First-principles data

ordered In<sub>0.625</sub>Al<sub>0.375</sub>N [P3m1, no. 156], +1.6% biaxial strain in the (0001) plane | PET-OMat-S (machine-learned potential) | volume 14.3 A^3/atom
Al<sub>3</sub>As<sub>2</sub>Sb [P3m1, no. 156] | DFT-r2SCAN | volume 25.0 A^3/atom
WTaS<sub>3</sub>Se [P3m1, no. 156] | DFT (LDA) | volume 18.3 A^3/atom
GaB<sub>7</sub>N<sub>8</sub> [Imm2, no. 44] | r2SCAN+D3(BJ) | volume 9.7 A^3/atom
GeTi<sub>2</sub>O<sub>6</sub> [C222, no. 21] | rigid-ion Morse (force field) | volume 18.5 A^3/atom
ordered Cd<sub>0.5</sub>Hg<sub>0.5</sub>Te [P4/mmm, no. 123] | DFT-PBEsol | volume 27.1 A^3/atom
Sr<sub>3</sub>HfNb<sub>2</sub>O<sub>9</sub> [P4/mmm, no. 123] | CHGNet 0.3.0 (machine-learned potential) | volume 13.9 A^3/atom
PbCaZr<sub>2</sub>O<sub>6</sub> [I-42m, no. 121] | DFT-PBEsol | volume 13.4 A^3/atom
CCr<sub>2</sub> [P-3m1, no. 164] | DFT-r2SCAN | volume 9.7 A^3/atom
ZrTi<sub>2</sub>NbSi<sub>8</sub> [Pm, no. 6], -1% uniaxial strain along [100] | DFT-PBE | volume 15.1 A^3/atom
SnSi3C2Ge2 [Cm], -1% biaxial strain in the (001) plane | PET-OMat-S (machine-learned potential) | volume 16.5 A^3/atom
BiSb<sub>3</sub>S<sub>6</sub> [R3m, no. 160] | PBE+D3(BJ) | volume 24.1 A^3/atom
TiSi<sub>2</sub>O<sub>6</sub> [C2, no. 5], at 2.5 GPa | SevenNet-0 (machine-learned potential) | volume 14.3 A^3/atom
K<sub>2</sub>TaNbS<sub>6</sub> [R3m, no. 160], at 4 GPa | PET-OMat-S+D3(BJ) (machine-learned potential) | volume 21.8 A^3/atom
B27 TiSi | MACE-MPA-0 (machine-learned potential) | volume 14.7 A^3/atom
CuAu-type NaBi | DFT-PBEsol | volume 27.7 A^3/atom